DFT results

DFT (r2SCAN) run on Y2InCu [No. 123], neutral Cu-on-In antisite, 32-atom cell finished: average outward breathing displacement of the defect's nearest neighbours = -0.112 Å, largest atomic shift in the host crystal = 0.114 Å
DFT-PBE run on Ba2PbTiO6 [P4mm], neutral Ti vacancy, 40-atom cell finished: average outward breathing displacement of the defect's nearest neighbours = 0.150 Å, largest atomic shift in the host crystal = 0.237 Å
DFT (r2SCAN) run on ZrTi2N3 [No. 139], neutral Zr vacancy, 30-atom cell finished: average outward breathing displacement of the defect's nearest neighbours = 0.081 Å, largest atomic shift in the host crystal = 0.143 Å
rev-vdW-DF2 run on TaWS2Se2 [No. 156], neutral W vacancy, 24-atom cell finished: average outward breathing displacement of the defect's nearest neighbours = 0.021 Å, largest atomic shift in the host crystal = 0.116 Å
DFT-PBE run on 2H delafossite CuInO2, neutral In vacancy, 32-atom cell finished: average outward breathing displacement of the defect's nearest neighbours = 0.207 Å, largest atomic shift in the host crystal = 0.272 Å
DFT-PBE run on ordered Sn0.25Ge0.75O2 [No. 65], neutral Ge vacancy (site 1 of 2), 24-atom cell finished: average outward breathing displacement of the defect's nearest neighbours = 0.097 Å, largest atomic shift in the host crystal = 0.130 Å
DFT-PBEsol run on TaPbS2 [No. 194], neutral Pb vacancy, 32-atom cell finished: average outward breathing displacement of the defect's nearest neighbours = -0.095 Å, largest atomic shift in the host crystal = 0.790 Å
DFT-PBE run on δ-MoN [P63mc], neutral N vacancy (site 2 of 2), 32-atom cell finished: average outward breathing displacement of the defect's nearest neighbours = 0.026 Å, largest atomic shift in the host crystal = 0.094 Å
DFT-PBE run on GeSi2 [No. 44], neutral Si-on-Ge antisite, 30-atom cell finished: average outward breathing displacement of the defect's nearest neighbours = -0.044 Å, largest atomic shift in the host crystal = 0.045 Å
DFT (r2SCAN) run on TiNi3-type ThPd3 [No. 194], neutral Pd vacancy (site 1 of 2), 32-atom cell finished: average outward breathing displacement of the defect's nearest neighbours = -0.016 Å, largest atomic shift in the host crystal = 0.135 Å
DFT-PBEsol run on Au3Ag3Sn2 [No. 187], neutral Au vacancy, 24-atom cell finished: average outward breathing displacement of the defect's nearest neighbours = -0.053 Å, largest atomic shift in the host crystal = 0.122 Å
DFT-PBEsol run on Li2Pd4ZnSn [No. 166], neutral Pd-on-Zn antisite, 32-atom cell finished: average outward breathing displacement of the defect's nearest neighbours = 0.068 Å, largest atomic shift in the host crystal = 0.093 Å